Calculated properties

HSE run on CaPdIrO6 [P-31c] finished: optical dielectric constant = 7.33, index of refraction = 2.71, birefringence Δn = 0.964, sub-gap reflectivity R = 0.212, electronic polarizability = 18.7 Å³ per formula unit